formula	case	functional	remark	result
monolayer of MoS2	one impact of a neutral 5 eV F atom, incident along the normal, aimed at a point 0.1 Å from the highest Mo atom, on a line that passes 1.77 Å from S at the top and 1.80 Å from S at the top, slab at 0 K, depths below the host's highest atom, negative above it	r2SCAN molecular dynamics	one trajectory, not a mean	instantaneous slab kinetic energy (t = 106.8 fs) 1.73 eV; instantaneous slab kinetic energy (t = 251.5 fs) 2.16 eV; instantaneous slab kinetic energy (t = 390.4 fs) 2.53 eV; instantaneous slab kinetic energy (t = 517.7 fs) 1.93 eV; instantaneous slab kinetic energy (t = 661.4 fs) 2.48 eV
Cl/Si(100) at a coverage of 13.5 atoms/nm² (starting from the clean p(2×2) buckled-dimer surface)	one impact of a neutral 25 eV Ar atom, incident along the normal, on a line that passes 1.76 Å from Cl 2.7 Å below the top and 1.50 Å from Si 7.7 Å below the top, slab at 0 K, depths below the host's highest atom, negative above it	r2SCAN molecular dynamics	one trajectory, not a mean	instantaneous slab kinetic energy (t = 38.3 fs) 1.46 eV; instantaneous slab kinetic energy (t = 44.9 fs) 1.98 eV; instantaneous slab kinetic energy (t = 108.5 fs) 6.14 eV; instantaneous slab kinetic energy (t = 257.7 fs) 9.16 eV; instantaneous slab kinetic energy (t = 452.7 fs) 6.46 eV; instantaneous slab kinetic energy (t = 725.7 fs) 4.59 eV
a-Al$_2$O$_3$ with F (reconstructed)	one impact of a neutral 35 eV Ar atom, incident along the normal, on a line that passes 1.32 Å from F 0.7 Å above the top and 1.45 Å from Al 0.5 Å below the top, slab at 0 K, depths below the host's highest atom, negative above it	r2SCAN molecular dynamics	one trajectory, not a mean; a learned potential made the glass	instantaneous slab kinetic energy (t = 205.7 fs) 12.39 eV
clean (100)-oriented tungsten surface	one impact of a neutral 25 eV He atom, incident along the normal, on a line that passes 0.90 Å from W at the top and 1.31 Å from W 1.5 Å below the top, slab at 0 K, depths below the host's highest atom, negative above it	r2SCAN molecular dynamics	one trajectory, not a mean	instantaneous slab kinetic energy (t = 311.8 fs) 7.64 eV
surface-fluorinated monoclinic HfO$_2$(-111) (F areal density 18.3 nm⁻²)	one impact of a neutral 50 eV Ar atom, incident at 75° from the normal, on a line that passes 0.66 Å from F 1.8 Å above the top and 1.29 Å from F 1.0 Å above the top, slab at 0 K, depths below the host's highest atom, negative above it	r2SCAN molecular dynamics	one trajectory, not a mean	instantaneous slab kinetic energy (t = 26 fs) 0.01 eV; instantaneous slab kinetic energy (t = 30.1 fs) 0.01 eV; instantaneous slab kinetic energy (t = 46.9 fs) 0.10 eV; instantaneous slab kinetic energy (t = 54.7 fs) 5.28 eV; instantaneous slab kinetic energy (t = 61.7 fs) 16.44 eV; instantaneous slab kinetic energy (t = 77.5 fs) 14.13 eV
α-quartz SiO$_2$(0001), 9.7 geminal silanols/nm², after OH → F exchange of 9.7 per nm²	one impact of a neutral 50 eV Ar atom, incident along the normal, on a line that passes 1.19 Å from F 1.3 Å above the top and 1.39 Å from Si at the top, slab at 0 K, depths below the host's highest atom, negative above it	r2SCAN molecular dynamics	one trajectory, not a mean	instantaneous slab kinetic energy (t = 28.3 fs) 9.68 eV; instantaneous slab kinetic energy (t = 34.3 fs) 11.76 eV; instantaneous slab kinetic energy (t = 39 fs) 19.27 eV; instantaneous slab kinetic energy (t = 81.8 fs) 18.77 eV; instantaneous slab kinetic energy (t = 204.6 fs) 14.99 eV; instantaneous slab kinetic energy (t = 322.2 fs) 13.42 eV
free sheet of graphene	one impact of a neutral 25 eV Ar atom, incident along the normal, on a line that passes 0.76 Å from C at the top and 0.86 Å from C at the top, slab at 0 K, depths below the host's highest atom, negative above it	r2SCAN molecular dynamics	one trajectory, not a mean	instantaneous slab kinetic energy (t = 1.2 fs) 0.00 eV; instantaneous slab kinetic energy (t = 7.1 fs) 0.00 eV; instantaneous slab kinetic energy (t = 13.1 fs) 0.10 eV; instantaneous slab kinetic energy (t = 20 fs) 2.05 eV; instantaneous slab kinetic energy (t = 23.6 fs) 4.81 eV; instantaneous slab kinetic energy (t = 46.2 fs) 10.91 eV